First-principles data

Q: What does HSE06+D3(BJ) give for a sheet of NbSn2S4Se2 in C2/m (2 layers)?
A: The electronic density of states near the Fermi level (within about 0.2 eV) is 0.170 states/eV per atom.

Q: What does HSE06+D3(BJ) give for Ta2NbMoS8 in Pmm2, No. 25?
A: The electronic density of states near the Fermi level (within about 0.4 eV) is 0.388 states/eV per atom.

Task: estimate the LDA result for a neutral Mo vacancy in WMoAl2 in P4mm (32-atom cell).
Answer: electronic density of states near the Fermi level (within about 0.4 eV) 0.513 states/eV per atom

Q: What does LDA give for a neutral Ca interstitial in CaMg8Al4 in C2/m (26-atom cell)?
A: The electronic density of states near the Fermi level (within about 0.4 eV) is 0.418 states/eV per atom.

Task: estimate the r²SCAN+D3(BJ)-ATM result for neutral Ta on the Ge site (Ta_Ge) (site 1 of 2) in ScGe2TaO8 in I-4, No. 82 (24-atom simulation cell).
Answer: net spin magnetic moment per cell 1 μB and maximum local spin moment 0.434 μB

Q: What does HSE06 give for a neutral missing Ir atom (v_Ir) in TiIrGe in Pnma, No. 62 (24-atom simulation cell)?
A: The electronic density of states near the Fermi level (within about 0.4 eV) is 0.442 states/eV per atom.

Task: estimate the PBEsol result for KCNSe (010) in P21/c, No. 14 (film thickness 3.7 Å).
Answer: valence band maximum below the vacuum level 5.3 eV

Task: estimate the r2SCAN result for ScHf4N4 in I4/m.
Answer: unit-cell parameter a 7.185 Å and unit-cell edge length c 4.496 Å

Q: What does r2SCAN give for Pb4CdS3Se2 in I4mm, No. 107?
A: The electron band mass is 0.21 mₑ.

Task: estimate the r2SCAN result for the (11-20) surface of ScHfN2 in R-3m (4.8 Å film).
Answer: surface energy σ 3.3 J/m2

Q: What does HSE06 give for I substituting for Se in Cs2AgNbSe4 in C2/c (1 in 16)?
A: The substitution energy is 0.9 eV.

Task: estimate the LDA result for CaCu3Si4O12 in Im-3.
Answer: electron band mass 6.02 mₑ

Task: estimate the HISS result for a film, in (100) orientation, of ScNiC2 (thickness of about 8 Å, with substitution of the outermost Ni by Fe) (remark: doubtful).
Answer: electron work function 3.7 eV

Task: estimate the HSE06 result for GaPbIO6 (11-20) in P312, No. 149 (film thickness 10.3 Å).
Answer: calculated band gap E_g 3.7 eV

Task: estimate the OFR2 result for FePt4Pd4 in I4/mmm.
Answer: magnetization M 0.6 μ_B/atom

Q: What does PET-OMAD-S (machine-learned potential) give for ZrTi6Si4 in R-3m, No. 166?
A: The incompressibility is 132 GPa.

Q: What does r2SCAN give for a neutral missing As atom (v_As) (site 2 of 3) in In5GaP3As3 in Cm, No. 8 (36-atom supercell, referenced to the pure elements) (remark: doubtful)?
A: The defect formation energy is 3.0 eV.

Q: What does MACE-MPA-0 (machine-learned potential) give for NbAu4Ag (110) in P4/mmm, No. 123 (film thickness 4.1 Å)?
A: The surface energy σ is 1.1 J/m2.

Task: estimate the r2SCAN result for ZrTiN2 in P4mm.
Answer: electronic density of states near the Fermi level (within about 0.4 eV) 0.393 states/eV per atom

Task: estimate the HSE06+D3 result for a two-dimensional crystal of Li2HfCl6 in R-3, No. 148 (3L).
Answer: calculated smallest valence-to-conduction band gap at the same k-point 5.712 eV

Task: estimate the r2SCAN result for a neutral missing Mn atom (v_Mn) in Mn2Ni5Si in Pbam, No. 55 (32-atom simulation cell).
Answer: electronic density of states near the Fermi level (within about 0.4 eV) 0.474 states/eV per atom, degree of spin polarisation around E_F -4.79 %, net spin magnetic moment per cell 34.98 μB and maximum local spin moment 3.703 μB

Q: What does LDA give for hcp Ba (10-10) in P63/mmc, No. 194 (film thickness 3.8 Å)?
A: The electronic density of states near the Fermi level (within about 0.2 eV) is 2.942 states/eV per atom.

Q: What does PET-OMat-S (machine-learned potential) give for ordered Hf1.5Zr1.5Fe4In in Cm, No. 8?
A: The incompressibility is 152 GPa.

Q: What does LDA give for a Si-on-C substitution (Si_C) in Sc2CF2 in P-3m1, No. 164 (x_Si = 25%)?
A: The calculated energy gap between occupied and unoccupied states is 0.060 eV.

Task: estimate the r2SCAN result for a neutral missing In atom (v_In) in MgRh2In in P4/mmm, No. 123 (32-atom supercell, referenced to the pure elements).
Answer: defect formation energy 4.1 eV

Task: estimate the r2SCAN result for Ge substituting for In (site 1 of 2) in Zr5AgIn4 in P4/mmm (1 in 16).
Answer: unit-cell parameter a 3.132 Å, unit-cell edge length c 21.71 Å, mean dopant-site bond length (CN = 12) 3.090 Å and volumetric strain based on volume per atom -0.807 %

Q: What does HSE06 give for a Zn-on-Al substitution (Zn_Al) in ordered Sc2CuGa0.5Al0.5 in R-3m, No. 166 (1-in-4 replacement)?
A: The electronic density of states near the Fermi level (within about 0.4 eV) is 0.467 states/eV per atom.

Task: estimate the GAM result for ordered K0.6Na0.4I (010) in Immm, No. 71 (film thickness 3.4 Å).
Answer: valence band maximum below the vacuum level 5.5 eV

Q: What does r²SCAN+rVV10 give for a Mn-on-Cu substitution (Mn_Cu) in LaCu2Zn2 in I4/mmm, No. 139 (1-in-10 replacement)?
A: The electronic density of states near the Fermi level (within about 0.4 eV) is 0.651 states/eV per atom, the degree of spin polarisation around E_F is -6.23 %, the net spin magnetic moment per cell is 2.998 μB and the maximum local spin moment is 3.870 μB.

Q: What does LDA give for VZrCN (11-20) in R-3m, No. 166 (film thickness 7.7 Å)?
A: The electronic density of states near the Fermi level (within about 0.2 eV) is 0.550 states/eV per atom.

Q: What does PET-OMat-S+D3(BJ) (machine-learned potential) give for Bi2STeI2 in Pm (remark: without LO-TO splitting)?
A: The highest phonon wavenumber at q = 0 (without LO–TO splitting) is 232 cm^-1.

Q: What does r²SCAN+D3(BJ) give for a sheet of W2N3 in P63/mmc (1 layer)?
A: The cleavage energy E_cl is 0.6 J/m2.